MoO2Cl2 adsorbed on a full inhibitor layer of 1,3-dimethylimidazol-2-ylidene (bound by IMe + H* → C5H9N2*; 0.7 per nm²) on amorphous SiO2 with 4.1 OH/nm² (cell footprint 1.45 nm², gas pressure set to 10 Pa) was studied in transition-state theory on rev-vdW-DF2//r2SCAN+rVV10 (remark: not checked against measurements; one patch of a glass that a learned potential made; the slab has a lower form; with estimated vibrations), where its log10 of the fractional coverage of physisorbed or chemisorbed intact molecules in equilibrium with the gas at 400 °C, not counting reactions equals -4.0. Within transition-state theory on optB88-vdW//r2SCAN+rVV10, HfCl4 adsorbed on a full inhibitor layer of butylphosphonic acid (bound by BuPO3H2 + OH* → PC4H10O3* + H2O; 4.5 per nm²) on hydroxylated monoclinic ZrO2(-111) with 4.5 bridging OH nm⁻² (cell footprint 1.33 nm², gas pressure set to 10 Pa) (remark: not checked against measurements; the reference layer relaxed to a lower form; with estimated vibrations) is found to have a log10 of the fractional coverage of physisorbed or chemisorbed intact molecules in equilibrium with the gas at 250 °C, not counting reactions of -1.0.